Calculated properties

Crystal & Space group & System & Functional & Remark & Result & experimental value \\
\hline
NiAlSn & F-43m & - & PBEsol+DMFT & - & largest persistent d-electron local moment in the paramagnet 0.023 μ_B; instantaneous d-shell moment (maximum over sites) 0.939 μ_B; effective mass enhancement 1.062 & - \\
CSe$_{2}$ & P4$_{2}$/mnm & at 1 GPa & HSE06+D3 & - & calculated bandgap 2.78 eV & - \\
PtPdFe$_{4}$B$_{4}$ & P4/m & no spin & GGA-PBEsol & - & calculated bandgap 0.00 eV & - \\
NaInAsH & P63mc & - & MS2 & - & calculated minimum vertical band gap 1.166 eV & - \\
InTaP2O8 & C2/m & - & WC & doubtful & electron effective mass 1.15 m_e & - \\
MnSrSb & P4/nmm & at 4.5 GPa & GGA-PBEsol & - & elastic constant C$_{13}$ 58.86 GPa; elastic constant C$_{33}$ 92.12 GPa; elastic constant C$_{44}$ 20.72 GPa; maximum local spin moment 3.486 μ_B; Poisson's ratio (Hill) 0.333; v$_{L}$ (polycrystal) 4.064 km s⁻¹ & - \\
C$_{20}$H$_{13}$Br$_{2}$N & P$\bar{1}$ & - & rVV10 & - & shear modulus (VRH average) 2.72 GPa; VRH-averaged elastic modulus E 7.49 GPa; Poisson's ratio (Hill) 0.377 & - \\
Ag$_{3}$AsO$_{3}$ & R3c & - & GGA-PBEsol & - & calculated bandgap 1.87 eV & - \\
LiAu$_{7}$ & I4/mmm & - & PET-OMat-S (machine-learned potential) & without LO-TO splitting & highest optical phonon frequency at Γ 273 1/cm & - \\
CuCaO$_{2}$ & Cmmm & - & N12 & - & D(E) averaged from about 0.2 eV below to about 0.2 eV above E$_{F}$ 0.276 states/eV per atom & - \\
Bi$_{2}$ZnTe & R3m & on the lattice of ZnSb2Te & BEEF-vdW & - & bulk modulus B 36 GPa & - \\
Cd$_{2}$GeSe$_{4}$ & Ama2 & - & M06-SX & doubtful: it includes the strain energy of another functional's geometry & E − E(I$\bar{4}$2m ordering) 113.3 meV/atom & - \\
BiMg$_{6}$SbN & F$\bar{4}$3m & - & r²SCAN & - & D(E) averaged from about 0.2 eV below to about 0.2 eV above E$_{F}$ 0.451 states/eV per atom & - \\
YGeTaO6 & P42nm & - & r²SCAN & - & hole conductivity effective mass (directional harmonic mean) 2.368 m_e; shear modulus (VRH average) 98.57 GPa; VRH-averaged elastic modulus E 256.1 GPa; elastic constant C$_{11}$ 285.1 GPa; elastic constant C$_{12}$ 180.3 GPa & - \\
zinc-blende InP & F-43m & +4.5% shear strain between [001] and [110] & GLLB-SC & - & calculated minimum vertical band gap 1.155 eV & unstrained InP (zincblende, F-43m): band gap = 1.41 eV (0 K) \\
NiIrCrTa & Pmmm & - & PBEsol+DMFT & - & calculated bandgap 0.00 eV & - \\